DFT results

r²SCAN+rVV10 gives CsZnScS3 in Cmcm an average surface energy of the equilibrium crystal shape of 0.52 J/m2, a percentage area of the main crystallographic form in the equilibrium habit of 45 %, a flatness of the Wulff polyhedron of 1.05, a Wulff shape elongation of 1.25, a Wulff shape sphericity Ψ of 0.90 and an E_form (5 nm NP) of -1.595 eV per atom.
DFT (r2SCAN) gives NiAs-type barium oxide in P6_3/mmc an average surface energy of the equilibrium crystal shape of 0.68 J/m2, a percentage area of the main crystallographic form in the equilibrium habit of 42 %, a flatness of the Wulff polyhedron of 1, a Wulff shape elongation of 1.01, a Wulff shape sphericity Ψ of 0.96 and an E_form (5 nm NP) of -2.636 eV per atom.
DFT (r2SCAN) predicts that alpha-trisodium phosphate in P-42_1c has an average surface energy of the equilibrium crystal shape of 0.52 J/m2, a percentage area of the main crystallographic form in the equilibrium habit of 94 %, a flatness of the Wulff polyhedron of 1.09, a Wulff shape elongation of 1, a Wulff shape sphericity Ψ of 0.87 and an E_form (5 nm NP) of -2.316 eV per atom.
DFT (r2SCAN) predicts that Ti3Fe2Hg2 in I4/mmm has an average surface energy of the equilibrium crystal shape of 1.05 J/m2, a percentage area of the main crystallographic form in the equilibrium habit of 52 % and a Wulff shape elongation of 1.
DFT (r2SCAN) predicts that Sc2Se in P4/nmm has an average surface energy of the equilibrium crystal shape of 0.52 J/m2, a percentage area of the main crystallographic form in the equilibrium habit of 60 %, a flatness of the Wulff polyhedron of 2.82, a Wulff shape elongation of 1, a Wulff shape sphericity Ψ of 0.72 and an E_form (5 nm NP) of -1.065 eV per atom.
r²SCAN+rVV10 predicts that K3TaTe4 in Pmn2_1 has an average surface energy of the equilibrium crystal shape of 0.24 J/m2 and a flatness of the Wulff polyhedron of 1.16.
r²SCAN+rVV10 gives strontium digermanide in Pnma an average surface energy of the equilibrium crystal shape of 0.68 J/m2, a percentage area of the main crystallographic form in the equilibrium habit of 24 %, a flatness of the Wulff polyhedron of 1, a Wulff shape elongation of 1.02, a Wulff shape sphericity Ψ of 0.96 and an E_form (5 nm NP) of -0.428 eV per atom.
DFT (r2SCAN) gives Sc3Zr4Hg4B12 in P-3m1 an average surface energy of the equilibrium crystal shape of 0.80 J/m2, a percentage area of the main crystallographic form in the equilibrium habit of 75 %, a flatness of the Wulff polyhedron of 6.27, a Wulff shape elongation of 1 and an E_form (5 nm NP) of -0.683 eV per atom.
r²SCAN+rVV10 predicts that BaSnTe2 in R-3m has an average surface energy of the equilibrium crystal shape of 0.34 J/m2, a flatness of the Wulff polyhedron of 1.1, a Wulff shape elongation of 1, a Wulff shape sphericity Ψ of 0.90 and an E_form (5 nm NP) of -1.019 eV per atom.
r²SCAN+rVV10 gives AuAsS2 in R-3 an average surface energy of the equilibrium crystal shape of 0.32 J/m2, a percentage area of the main crystallographic form in the equilibrium habit of 29 %, a flatness of the Wulff polyhedron of 1.04, a Wulff shape elongation of 1, a Wulff shape sphericity Ψ of 0.96 and an E_form (5 nm NP) of 0.033 eV per atom.
r²SCAN+rVV10 predicts that RbAlSi in P4/nmm has an average surface energy of the equilibrium crystal shape of 0.28 J/m2, a percentage area of the main crystallographic form in the equilibrium habit of 67 %, a flatness of the Wulff polyhedron of 3.86, a Wulff shape elongation of 1, a Wulff shape sphericity Ψ of 0.67 and an E_form (5 nm NP) of -0.040 eV per atom.
DFT (r2SCAN) predicts that Y(AsF6)(BF4)2 in P21/m has an average surface energy of the equilibrium crystal shape of 0.19 J/m2, a percentage area of the main crystallographic form in the equilibrium habit of 43 %, a flatness of the Wulff polyhedron of 1.63, a Wulff shape elongation of 1.8, a Wulff shape sphericity Ψ of 0.80 and an E_form (5 nm NP) of -3.092 eV per atom.
DFT (r2SCAN) predicts that PdAl2O4H in P6_3/mmc (face: (0 0 1)) has an average surface energy of the equilibrium crystal shape of 1.01 J/m2, a percentage area of the main crystallographic form in the equilibrium habit of 51 %, a flatness of the Wulff polyhedron of 1.88, a Wulff shape elongation of 1, a Wulff shape sphericity Ψ of 0.79 and an E_form (5 nm NP) of -2.256 eV per atom.
r²SCAN+rVV10 predicts that Ca3Sn2As2Se2 in P-3m1 has an average surface energy of the equilibrium crystal shape of 0.47 J/m2, a percentage area of the main crystallographic form in the equilibrium habit of 51 %, a flatness of the Wulff polyhedron of 1.71, a Wulff shape elongation of 1, a Wulff shape sphericity Ψ of 0.81 and an E_form (5 nm NP) of -1.277 eV per atom.
DFT (r2SCAN) predicts that MgAs2O5 in P-1 (remark: with most of the surface rearranged) has an average surface energy of the equilibrium crystal shape of 0.46 J/m2, a percentage area of the main crystallographic form in the equilibrium habit of 43 %, a flatness of the Wulff polyhedron of 1.43, a Wulff shape elongation of 1.15, a Wulff shape sphericity Ψ of 0.83 and an E_form (5 nm NP) of -1.712 eV per atom.
r²SCAN+rVV10 gives NdCoSi in P4/nmm an average surface energy of the equilibrium crystal shape of 1.18 J/m2, a percentage area of the main crystallographic form in the equilibrium habit of 49 %, a flatness of the Wulff polyhedron of 2.27, a Wulff shape elongation of 1, a Wulff shape sphericity Ψ of 0.82 and an E_form (5 nm NP) of -0.458 eV per atom.
DFT (r2SCAN) predicts that lead dioxide in I4/m has an average surface energy of the equilibrium crystal shape of 0.53 J/m2, a percentage area of the main crystallographic form in the equilibrium habit of 58 %, a flatness of the Wulff polyhedron of 1, a Wulff shape elongation of 1.38, a Wulff shape sphericity Ψ of 0.88 and an E_form (5 nm NP) of -0.808 eV per atom.
DFT (r2SCAN) gives UB6O12 in R-3 an average surface energy of the equilibrium crystal shape of 0.42 J/m2, a percentage area of the main crystallographic form in the equilibrium habit of 52 %, a flatness of the Wulff polyhedron of 1.16, a Wulff shape elongation of 1, a Wulff shape sphericity Ψ of 0.90 and an E_form (5 nm NP) of -2.590 eV per atom.
DFT (r2SCAN) predicts that C15b MgCu4Sn (face: (1 0 0)) has an average surface energy of the equilibrium crystal shape of 1.40 J/m2, a flatness of the Wulff polyhedron of 1, a Wulff shape elongation of 1, a Wulff shape sphericity Ψ of 0.99, an E_form (5 nm NP) of 0.033 eV per atom and a contribution of {100} to the surface area of the equilibrium crystal shape (ECS) of 12 %.
r²SCAN+rVV10 gives CsW3Te3 in P6_3/m an average surface energy of the equilibrium crystal shape of 0.37 J/m2, a flatness of the Wulff polyhedron of 1, a Wulff shape elongation of 3.59, a Wulff shape sphericity Ψ of 0.77 and an E_form (5 nm NP) of -0.307 eV per atom.
r²SCAN+rVV10 predicts that MgHf in P-6m2 (face: (0 0 1)) has an average surface energy of the equilibrium crystal shape of 1.37 J/m2, a percentage area of the main crystallographic form in the equilibrium habit of 30 %, a flatness of the Wulff polyhedron of 1.33, a Wulff shape elongation of 1, a Wulff shape sphericity Ψ of 0.93 and an E_form (5 nm NP) of 0.284 eV per atom.
DFT (r2SCAN) gives MnNiSi in Pnma an average surface energy of the equilibrium crystal shape of 1.90 J/m2, a percentage area of the main crystallographic form in the equilibrium habit of 34 %, a flatness of the Wulff polyhedron of 1.04, a Wulff shape elongation of 1.01, a Wulff shape sphericity Ψ of 0.95 and an E_form (5 nm NP) of -0.349 eV per atom.
r²SCAN+rVV10 gives Cs2Ti9Pb5Bi6 in R-3m an average surface energy of the equilibrium crystal shape of 0.37 J/m2, a percentage area of the main crystallographic form in the equilibrium habit of 73 %, a flatness of the Wulff polyhedron of 4.97, a Wulff shape elongation of 1, a Wulff shape sphericity Ψ of 0.61 and an E_form (5 nm NP) of -0.174 eV per atom.
DFT (r2SCAN) predicts that Hg2ReO5 in P2_1/c has an average surface energy of the equilibrium crystal shape of 0.21 J/m2, a percentage area of the main crystallographic form in the equilibrium habit of 40 %, a flatness of the Wulff polyhedron of 2.12, a Wulff shape elongation of 1.27, a Wulff shape sphericity Ψ of 0.80 and an E_form (5 nm NP) of -1.143 eV per atom.
DFT (r2SCAN) gives lithium disilicate in Pbcm an average surface energy of the equilibrium crystal shape of 0.60 J/m2, a percentage area of the main crystallographic form in the equilibrium habit of 42 %, a flatness of the Wulff polyhedron of 1.06, a Wulff shape elongation of 2.73, a Wulff shape sphericity Ψ of 0.75 and an E_form (5 nm NP) of -2.764 eV per atom.
DFT (r2SCAN) predicts that Zr2O3 in P-4m2 has an average surface energy of the equilibrium crystal shape of 1.68 J/m2, a percentage area of the main crystallographic form in the equilibrium habit of 39 %, a flatness of the Wulff polyhedron of 1.12, a Wulff shape elongation of 1, a Wulff shape sphericity Ψ of 0.94 and an E_form (5 nm NP) of -3.233 eV per atom.
DFT (r2SCAN) predicts that Ti3Fe4Si in Im-3m has an average surface energy of the equilibrium crystal shape of 2.95 J/m2, a flatness of the Wulff polyhedron of 1, a Wulff shape elongation of 1, a Wulff shape sphericity Ψ of 0.95 and an E_form (5 nm NP) of -0.049 eV per atom.
DFT (r2SCAN) gives Na3Mg2Nb9Ru2 in P4/mmm an average surface energy of the equilibrium crystal shape of 0.60 J/m2, a percentage area of the main crystallographic form in the equilibrium habit of 72 %, a flatness of the Wulff polyhedron of 4.95, a Wulff shape elongation of 1, a Wulff shape sphericity Ψ of 0.61 and an E_form (5 nm NP) of 0.088 eV per atom.
DFT (r2SCAN) predicts that sillenite-type bismuth silicon oxide has an average surface energy of the equilibrium crystal shape of 0.57 J/m2, a percentage area of the main crystallographic form in the equilibrium habit of 35 %, a flatness of the Wulff polyhedron of 1, a Wulff shape elongation of 1, a Wulff shape sphericity Ψ of 0.98 and an E_form (5 nm NP) of -1.399 eV per atom.
DFT (r2SCAN) gives Hf9PdZn3Pb in Cmcm an average surface energy of the equilibrium crystal shape of 0.27 J/m2, a percentage area of the main crystallographic form in the equilibrium habit of 90 % and a Wulff shape elongation of 1.
r²SCAN+rVV10 gives Ti3Cd2B4 in P-3m1 (face: (0 0 1)) an average surface energy of the equilibrium crystal shape of 1.93 J/m2, a percentage area of the main crystallographic form in the equilibrium habit of 43 %, a flatness of the Wulff polyhedron of 2.05, a Wulff shape elongation of 1, a Wulff shape sphericity Ψ of 0.86 and an E_form (5 nm NP) of -0.564 eV per atom.
DFT (r2SCAN) predicts that CsCo20Ge6 in P-3m1 has an average surface energy of the equilibrium crystal shape of 1.08 J/m2, a percentage area of the main crystallographic form in the equilibrium habit of 70 %, a flatness of the Wulff polyhedron of 1, a Wulff shape elongation of 1.73, a Wulff shape sphericity Ψ of 0.88 and an E_form (5 nm NP) of 0.175 eV per atom.